DFT results

orthorhombic Cu$_2$O$_6$SiSn [Pmm2] (under +1.5% shear between [100] and [010]) was studied in hybrid DFT (HSE06) (remark: not the ground state), where its avg. NN distance r$_{NN}$ equals 1.816 Å, its shortest Si–neighbor distance in the first coordination shell equals 1.623 Å and its longest Si bond length in the first coordination shell equals 1.682 Å.
Within DFT (r2SCAN), hexagonal GeTi$_2$ [P6$_3$/mmc] (with the lattice vectors of Ti$_2$Sn) is found to have an avg. NN distance r$_{NN}$ of 2.757 Å and a mean distance d$_{avg}$ of the 11 nearest atoms from the Ge site of 2.931 Å.
rhombohedral Al$_3$RhS$_6$ [R$\bar{3}$] (ε = +1.6% along [0001], all other strain components zero) was studied in DFT (r2SCAN), where its avg. NN distance r$_{NN}$ equals 2.392 Å, its shortest S–neighbor distance in the first coordination shell equals 2.387 Å and its longest S bond length in the first coordination shell equals 2.444 Å.
Within DFT (r2SCAN), trigonal Al$_4$In$_2$P$_3$Sb$_3$ [P3m1] (-3% biaxial strain parallel to (11$\bar{2}$0), zero out-of-plane strain) is found to have an avg. NN distance r$_{NN}$ of 2.449 Å, a shortest Al–neighbor distance in the first coordination shell of 2.316 Å and a longest Al bond length in the first coordination shell of 2.601 Å.
Within DFT (r2SCAN), cubic thorium mononitride [Fm$\bar{3}$m] (with the lattice vectors of ScN) is found to have an avg. NN distance r$_{NN}$ of 2.255 Å and a mean distance d$_{avg}$ of the 6 nearest atoms from the Th site of 2.255 Å.
Within hybrid DFT (HSE06), Cs2ZnGeTe4 [I-42m] (on the lattice of Cs2ZnSnTe4) is found to have an avg. NN distance r$_{NN}$ of 2.902 Å and a mean distance d$_{avg}$ of the 4 nearest atoms from the Ge site of 2.616 Å.
Within DFT (r2SCAN), AgCuS [P63/mmc] (on the lattice of NaCuS) is found to have an avg. NN distance r$_{NN}$ of 2.507 Å and a mean distance d$_{avg}$ of the 12 nearest atoms from the Ag site of 3.021 Å.
trigonal cadmium selenide [P3$_1$21] was studied in DFT-PBEsol (remark: doubtful: the cell may not be fully relaxed), where its avg. NN distance r$_{NN}$ equals 2.657 Å and its cell length a equals 4.212 Å.
Within DFT (r2SCAN), LaSeCl [Pnma] (on the lattice of LaTeCl) is found to have an avg. NN distance r$_{NN}$ of 3.074 Å and a mean distance d$_{avg}$ of the 13 nearest atoms from the Se site of 3.592 Å.
Within r2SCAN+D3(BJ), monoclinic Se$_8$Sn$_3$Zr [P2/m] (with the lattice vectors of VSn$_3$Se$_8$) is found to have an avg. NN distance r$_{NN}$ of 2.682 Å and a mean distance d$_{avg}$ of the 6 nearest atoms from the Zr site of 2.688 Å.
Within DFT (r2SCAN), Zr2MoPd [P4/mmm] (on the lattice of Ta2MoPd) is found to have an avg. NN distance r$_{NN}$ of 2.772 Å and a mean distance d$_{avg}$ of the 14 nearest atoms from the Zr site of 2.968 Å.
Within DFT (r2SCAN), cubic Ag$_4$MgSn [F$\bar{4}$3m] (with the lattice vectors of MgCu$_4$Sn) is found to have an avg. NN distance r$_{NN}$ of 2.611 Å and a mean distance d$_{avg}$ of the 6 nearest atoms from the Ag site of 2.471 Å.
Within DFT (r2SCAN), orthorhombic Ba$_3$La [Cmmm] (with the lattice vectors of Ba$_3$Sr) is found to have an avg. NN distance r$_{NN}$ of 4.149 Å and a mean distance d$_{avg}$ of the 8 nearest atoms from the La site of 4.210 Å.
cubic GeRu$_2$Zr [Fm$\bar{3}$m] (with the lattice vectors of TiRu$_2$Ge) was studied in DFT (r2SCAN), where its avg. NN distance r$_{NN}$ equals 2.618 Å and its mean distance d$_{avg}$ of the 8 nearest atoms from the Zr site equals 2.618 Å.
trigonal Li$_3$O [P$\bar{3}$1m] (with the lattice vectors of Ag$_3$O) was studied in DFT (r2SCAN), where its avg. NN distance r$_{NN}$ equals 1.903 Å and its mean distance d$_{avg}$ of the 2 nearest atoms from the Li site equals 1.903 Å.
tetragonal ordered SnS$_{0.8}$Se$_{0.2}$ [I4/mmm] (with the lattice vectors of Pb$_5$S$_4$Se) was studied in DFT (r2SCAN), where its avg. NN distance r$_{NN}$ equals 2.759 Å and its mean distance d$_{avg}$ of the 6 nearest atoms from the Sn site equals 3.009 Å.
Within r2SCAN+D3(BJ), GaBP2 [R3m] (+3% uniaxial strain along [1-100], other dimensions held) is found to have an avg. NN distance r$_{NN}$ of 2.076 Å, a shortest P–neighbor distance in the first coordination shell of 1.960 Å and a longest P bond length in the first coordination shell of 2.338 Å.
Within r2SCAN+D3(BJ), rhombohedral HSe$_2$Ta [R3m] (with the lattice vectors of TaS$_2$H) is found to have an avg. NN distance r$_{NN}$ of 2.257 Å and a mean distance d$_{avg}$ of the 6 nearest atoms from the Se site of 2.600 Å.
Within DFT (r2SCAN), trigonal C$_2$Si$_2$TaV$_3$ [P3m1] (with the lattice vectors of TaV$_3$Ga$_2$C$_2$) is found to have an avg. NN distance r$_{NN}$ of 2.217 Å and a mean distance d$_{avg}$ of the 12 nearest atoms from the Si site of 2.829 Å.
HgGa4Sb4S [R3m] (on the lattice of HgIn4Sb4S) was studied in DFT-PBEsol, where its avg. NN distance r$_{NN}$ equals 2.700 Å and its mean distance d$_{avg}$ of the 4 nearest atoms from the Ga site equals 2.760 Å.
Within hybrid DFT (HSE06), InAl3SbAs3 [P3m1] (+3% biaxial strain in the (10-10) plane, other dimensions held) is found to have an avg. NN distance r$_{NN}$ of 2.555 Å, a shortest Al–neighbor distance in the first coordination shell of 2.519 Å and a longest Al bond length in the first coordination shell of 2.654 Å.
Within DFT (r2SCAN), rhombohedral N$_6$NbTa$_3$Ti$_2$ [R3] (with the lattice vectors of Ti$_2$NbMo$_3$N$_6$) is found to have an avg. NN distance r$_{NN}$ of 2.147 Å and a mean distance d$_{avg}$ of the 6 nearest atoms from the Ta site of 2.170 Å.
Cd3Zn5S8 [P3m1] (on the lattice of Mg3Zn5S8) was studied in DFT (r2SCAN), where its avg. NN distance r$_{NN}$ equals 2.341 Å and its mean distance d$_{avg}$ of the 4 nearest atoms from the Cd site equals 2.466 Å.
monoclinic silver zinc tin sulfide [Pc] (+1.5% biaxial strain parallel to (001), zero out-of-plane strain) was studied in hybrid DFT (HSE06), where its avg. NN distance r$_{NN}$ equals 2.436 Å, its shortest Sn–neighbor distance in the first coordination shell equals 2.413 Å and its longest Sn bond length in the first coordination shell equals 2.427 Å.